Calculated properties

Formula  Space group  System  Theory  Remark  Result  experiment
Ta<sub>5</sub>V<sub>3</sub>Mo<sub>4</sub>Os<sub>4</sub>  P-43m  -  SevenNet-l3i5 (machine-learned potential)  -  transverse speed of sound in a polycrystal 1.763 km/s; elastic Debye temperature 237.7 K  -
Ca3YNi8  Cm  neutral Ca vacancy (next to 3 Ca, 12 Ni and 1 Y), 36-atom cell  r2SCAN meta-GGA  doubtful: the average over energy may be far from the value at the Fermi level itself, and can even change the other way  density of states within about 0.4 eV of the Fermi level 0.824 states/eV per atom  -
HfTi<sub>2</sub>C<sub>2</sub>N  P3m1  -  optB86b-vdW  -  density of states within about 0.4 eV of the Fermi level 0.227 states/eV per atom  -
PtGaS  P21  (100) surface, 11.0 Å film  r2SCAN meta-GGA  -  calculated band gap 0.22 eV  -
YRh<sub>2</sub>Ga<sub>2</sub>  Cmme  Sn substitutional on Ga (4-fold site), 1 in every 12 substituted  MS0  -  density of states within about 0.4 eV of the Fermi level 0.469 states/eV per atom  -
MnCr<sub>2</sub>TaO<sub>8</sub> (010) surface  Cmmm  9.6 Å slab  DFT-LDA  not the ground state  work function 6.13 eV  -
Ti<sub>2</sub>PtPd  Cmmm  -  HSE06 hybrid DFT  -  density of states within about 0.4 eV of the Fermi level 0.831 states/eV per atom  -
NiAl<sub>6</sub>  R-3  neutral Ni-on-Al antisite defect, in the nickel-rich limit, using a cell of 63 atoms  MACE-MPA-0 (machine-learned potential)  -  defect formation energy -1.31 eV  -
SrBi2Al2O7  R32  -  M05-2X  -  calculated widest gap near the Fermi level 7.626 eV; calculated gap between filled and empty levels 7.626 eV  -
Be<sub>2</sub>SnSiP<sub>4</sub>  I-4  -  r2SCAN meta-GGA  -  lattice constant a 5.262 Å; lattice constant c 10.54 Å  -
Zr<sub>3</sub>Fe (100) surface  Cmcm  8.1 Å slab  DFT (PBEsol)  -  density of states within about 0.2 eV of the Fermi level 1.198 states/eV per atom; spin polarisation near the Fermi level -8.13 %; largest spin moment on one atom 1.268 μB  -
SnGeIn<sub>4</sub>Te<sub>8</sub>  C2/m  -  rVV10  -  density of states within about 0.4 eV of the Fermi level 0.366 states/eV per atom; shear modulus (Hill average) 10.69 GPa; Young's modulus (Hill average) 28.98 GPa; Poisson's ratio (Hill average) 0.356  -
V<sub>2</sub>Ni<sub>9</sub>Ga  P4/mmm  Hg substitutional on Ga, 1 in every 4 substituted  r2SCAN meta-GGA  doubtful  net spin moment of the cell 2.482 μB  -
RuAl<sub>6</sub>  Cmcm  Ge substitutional on Ru, 1 in every 4 substituted  MACE-MPA-0 (machine-learned potential)  -  substitution energy 3.71 eV  -
Ru<sub>7</sub>Rh<sub>5</sub>  P-6m2  Ag substitutional on Rh (next to 12 Rh), 20% Ag-doped  r2SCAN meta-GGA  -  density of states within about 0.4 eV of the Fermi level 0.966 states/eV per atom  -
Ba<sub>2</sub>IrAgC  P4/mmm  neutral vacancy on the C sublattice, 30-atom supercell, elemental reference states  DFT (PBEsol)  -  defect formation energy 0.81 eV  -
La3Sb  Pm-3m  (311) surface, 8.9 Å film  vdW-DF3-opt1  -  work function 3.04 eV  -
BaCu<sub>2</sub>Si  P6<sub>3</sub>/mmc  -  r2SCAN meta-GGA  -  lattice constant a 4.169 Å; lattice constant c 11.28 Å; density 5.719 g/cm³; mean distance to the nearest neighbour 2.604 Å; shortest distance between two atoms 2.427 Å  -
BeCdSe2  Pmc21  (010) surface, 7.0 Å film  HSE12s  -  ionization potential 6.06 eV  -
AgCu2Al2  P4/mbm  -  HISS  -  calculated band gap 0.00 eV  -
Sr<sub>2</sub>CuP<sub>2</sub>O<sub>8</sub> (001) surface  C2/m  6.3 Å slab  HSE06 hybrid DFT  not the ground state  ionization potential 7.15 eV  -
Ti<sub>4</sub>CoZn<sub>3</sub>  P4/mmm  -  DFT-LDA  -  density of states within about 0.4 eV of the Fermi level 0.945 states/eV per atom  -
LaRhIn (10-10) surface  P-62m  6.5 Å slab  DFT (PBEsol)  -  density of states within about 0.2 eV of the Fermi level 0.665 states/eV per atom  -
SrMg<sub>2</sub>Bi<sub>2</sub> (110) surface  C2/m  9.0 Å slab  PBEsol+D3(BJ)  -  electron affinity 3.68 eV  -
hafnium oxide (110) surface  C2/m  8.9 Å slab  DFT (PBEsol)  -  electron affinity 2.65 eV  HfO2 (phase not stated): electron affinity 2.7 eV
Ti<sub>13</sub>Si<sub>3</sub>  Pmm2  Ga substitutional on Si (site 3 of 3), 1 in every 6 substituted  r2SCAN meta-GGA  -  lattice constant a 4.548 Å; lattice constant b 5.786 Å; lattice constant c 9.734 Å; mean distance from the doped site to its 12 nearest neighbours 2.841 Å; change in volume per atom 0.638 %  -
Rh<sub>3</sub>Al  P4/mbm  Cd substitutional on Al, 1 in every 8 substituted  DFT (PBEsol)  -  density of states within about 0.4 eV of the Fermi level 0.914 states/eV per atom  -
L12-ordered Fe<sub>3</sub>Pt  -  Nb substitutional on Pt, 1 in every 8 substituted  rMS-RPBEl  doubtful: it includes the strain energy of another functional's geometry  substitution energy 1.59 eV  -
InSbS  C2/m  2D sheet, 1L  DFT-LDA  -  electron affinity 3.77 eV  -
Cs<sub>2</sub>RbAsF<sub>6</sub> (110) surface  Fm-3m  13.3 Å slab  DFT-LDA  doubtful: it includes the strain energy of another functional's geometry  surface energy 0.31 J/m²  -
AgCu<sub>4</sub>Zn<sub>5</sub>  P4/mmm  -  HSE06 hybrid DFT  doubtful: it includes the strain energy of another functional's geometry  energy of formation -0.10 eV per atom  -
BeCu<sub>2</sub>SiS<sub>4</sub>  I-42m  Co substitutional on Cu, 1 in every 10 substituted  HSE06 hybrid DFT  -  calculated widest gap near the Fermi level 2.016 eV; calculated gap between filled and empty levels 2.016 eV; net spin moment of the cell 2 μB; largest spin moment on one atom 1.837 μB  -